First-principles data

compound, symmetry, system, theory, remark, result, expt.
Cu2TeI6, R-3, -, PET-OMat-S+D3(BJ) (machine-learned potential), without LO-TO splitting, maximum zone-center phonon frequency (no LO-TO splitting) 181 cm⁻¹, -
SrMg2Zr2O7, Imm2, -, rigid-ion Morse (force field), doubtful, K0 163 GPa, -
LaPdAs, I41md, -, HISS, -, cell volume per atom 23 Å3/atom, -
KGaGeSe3S, P1, -, HSE06, -, ΔHf -0.8 eV per atom, -
BaBe2PAs, I4mm, -, SevenNet-0 (machine-learned potential), doubtful: it relaxed to a cell whose proportions differ from the given one's by over 8%; without LO-TO splitting, maximum zone-center phonon frequency (no LO-TO splitting) 515 cm⁻¹, -
Cd2Cu, P4/mmm, -, MACE-MPA-0 (machine-learned potential), -, minimum optical phonon frequency ω_min at the Γ point (imaginary modes negative) 40.10 cm⁻¹, -
Hf2ZrGa3Al6, Fmmm, -, PBEsol, -, cell volume per atom 17 Å3/atom, -
NaGaO2, R-3m, +3% biaxial strain in the (0001) plane, PBEsol, -, "minimum optical phonon frequency ω_min at the Γ point (imaginary modes negative) 160.2 cm⁻¹; orientationally averaged electronic relative permittivity εr,∞ 3.709; isotropically averaged refractive index n(λ → ∞) 1.926; signed birefringence (nε − nω) -0.231", -
WHfS2Se2, R3m, -, rVV10, -, cell volume per atom 22 Å3/atom, -
LaHfNbO6, P-31c, -1% biaxial strain in the (0001) plane, HSE12+SOC, -, computed lowest direct band-gap energy E_dir 5.909 eV, -
wurtzite CdSe, P63mc, -, PBEsol, doubtful, "κL,c(300 K) 8.470 W m-1 K-1", "thermal conductivity = 6.9 W/(m K) (hexagonal, point group 6mm, single crystal, along c, 293 K)"
NbPtCu, P-6m2, -, PET-OMAD-S (machine-learned potential), -, cell volume per atom 15 Å3/atom, -
InAg2Sb, R-3m, -, PBEsol, -, cell volume per atom 21 Å3/atom, -
Cu2SnCl6, R-3, -, rVV10, -, cell volume per atom 23 Å3/atom, -
ZrPtS3Te, P3m1, -, HSE06+D3(BJ), -, computed band gap Eg 0.3 eV, -
ordered CaAl0.5Ga0.5TaO5, C2, -, r²SCAN, -, "mass density 5.677 g cm⁻³; mean nearest-neighbour (NN) spacing 1.901 Å; a 6.739 Å; lattice constant b 9.000 Å; length of lattice vector c 7.395 Å; ∠(a, c) of the conventional cell 114.3 deg", -